[r²SCAN+rVV10] ZrO₂(1̄11) (monoclinic, hydroxylated, bridging OH at 4.5 nm⁻²), surface O atom (bonded to 3 Zr, and to Zr of the adsorbate; 0.8 Å below the adsorbate-free surface's top heavy atom) beside intact adsorbed ZrCp(NMe2)3, coverage 0.75 × 10¹⁴ cm⁻² (remark: partly dissociated, with a bond stretched by over 18%; a bond of the surface opens): shortest bond length O-Zr = 2.20 Å, longest bond length O-Zr = 2.31 Å, bond length O-Zr (to the adsorbate) = 2.39 Å